First-principles data

r2SCAN+rVV10 run on methylated amorphous SiO2 (a model of SiOCH), with 2.8 Si-CH3 and 1.4 OH per nm², full inhibitor layer of (dimethylamino)trimethylsilane (bound by SiMe3(NMe2) + H* → SiC3H9* + C2H7N), 1.45 nm² cell, 0.7 molecules per nm² (remark: another form might fill its gaps; one patch of a glass that a learned potential made; the slab may have a lower form) finished: A_vdW/A_surface, with A_vdW the area covered by the molecules' van der Waals spheres = 0.20, diameter of the largest opening between the molecules = 10.4 Å, average height of each molecule's highest atom above the surface = 3.1 Å
r2SCAN meta-GGA run on amorphous form of InGaZnO₄, Zn atom (bonded to 4 O; 2.74 Å from the defect) at an O vacancy (charge +2; the missing O was bonded to 1 In and 3 Zn; nearest metals Zn at 2.0 Å, In at 2.2 Å, Zn at 2.4 Å, Zn at 2.7 Å and Zn at 3.3 Å) (remark: such values missed their lab check; a learned potential made the glass; includes a lasting rearrangement of the glass) finished: QCC C_Q for Zn-67 = -16.9 MHz, quadrupole asymmetry parameter η = 0.88